Computed values

Ba2PbThO6 (R-3) by DFT-r2SCAN → highest hole effective mass in any crystal direction 1.18 mₑ, splitting between the top two valence bands at the VBM 0.00 eV, minimum CB to CB+1 separation ΔE_min around the CBM 2.74 eV, minimum VB1–VB2 splitting over states near the VBM 0.00 eV, energy of the lowest opposite-spin conduction state above the conduction band minimum 0.00 eV, energy separation between the VBM and the opposite-spin valence band edge 0.00 eV
Cd3SbI3 (Pm) by r2SCAN+rVV10 → highest hole effective mass in any crystal direction 2.36 mₑ, splitting between the top two valence bands at the VBM 0.51 eV, minimum CB to CB+1 separation ΔE_min around the CBM 0.48 eV, minimum VB1–VB2 splitting over states near the VBM 0.42 eV, max(m_e*, m_h*) over all directions 2.36 mₑ, heavier of the conduction- and valence-band DOS masses 0.76 mₑ
CdCN2 (R-3m) by DFT-r2SCAN → highest hole effective mass in any crystal direction 1.14 mₑ, splitting between the top two valence bands at the VBM 2.65 eV, minimum same-k energy spacing from the lowest conduction band to the next near the conduction band minimum 3.39 eV, minimum VB1–VB2 splitting over states near the VBM 0.00 eV
brucite Mg(OH)2 (P-3m1) by r2SCAN+rVV10 → highest hole effective mass in any crystal direction 4.93 mₑ, splitting between the top two valence bands at the VBM 0.00 eV, minimum CB to CB+1 separation ΔE_min around the CBM 3.84 eV, minimum VB1–VB2 splitting over states near the VBM 0.00 eV, mean in-plane effective mass of holes m_h* 3.57 mₑ
KInO2 (R-3m) by DFT-r2SCAN → highest hole effective mass in any crystal direction 5.65 mₑ, splitting between the top two valence bands at the VBM 0.14 eV, minimum CB to CB+1 separation ΔE_min around the CBM 3.68 eV, minimum VB1–VB2 splitting over states near the VBM 0.00 eV, energy of the lowest opposite-spin conduction state above the conduction band minimum 0.00 eV, energy separation between the VBM and the opposite-spin valence band edge 0.00 eV
HgBr (P-3m1) by r2SCAN+rVV10 → highest hole effective mass in any crystal direction 5.05 mₑ, valence-band DOS effective mass 4.95 mₑ, splitting between the top two valence bands at the VBM 0.62 eV, minimum VB1–VB2 splitting over states near the VBM 0.41 eV, mean in-plane effective mass of holes m_h* 5.05 mₑ
scheelite-type YAsO4 by DFT-r2SCAN → highest hole effective mass in any crystal direction 8.19 mₑ, splitting between the top two valence bands at the VBM 0.00 eV, minimum CB to CB+1 separation ΔE_min around the CBM 1.29 eV, minimum VB1–VB2 splitting over states near the VBM 0.00 eV
beta-HfNCl by a calculation of effective masses (r2SCAN on HSE06+D3's structure, without spin-orbit coupling) → highest hole effective mass in any crystal direction 1.31 mₑ, splitting between the top two valence bands at the VBM 1.63 eV, minimum CB to CB+1 separation ΔE_min around the CBM 1.23 eV, minimum VB1–VB2 splitting over states near the VBM 1.48 eV
Si2ON2 (Cmc21) by DFT-r2SCAN → highest hole effective mass in any crystal direction 5.72 mₑ, splitting between the top two valence bands at the VBM 0.83 eV, minimum CB to CB+1 separation ΔE_min around the CBM 1.33 eV, minimum VB1–VB2 splitting over states near the VBM 0.37 eV
infinite-layer SrFeO2 by DFT-r2SCAN (remark: or more) → highest hole effective mass in any crystal direction 50 mₑ
AgAlS2 (P-4m2) by DFT-r2SCAN → highest hole effective mass in any crystal direction 1.97 mₑ, splitting between the top two valence bands at the VBM 0.00 eV, minimum same-k energy spacing from the lowest conduction band to the next near the conduction band minimum 1.17 eV, minimum VB1–VB2 splitting over states near the VBM 0.00 eV, energy of the lowest opposite-spin conduction state above the conduction band minimum 0.00 eV, energy separation between the VBM and the opposite-spin valence band edge 0.00 eV
SrAl4O7 (C2/c) by DFT-r2SCAN (remark: or more) → highest hole effective mass in any crystal direction 50 mₑ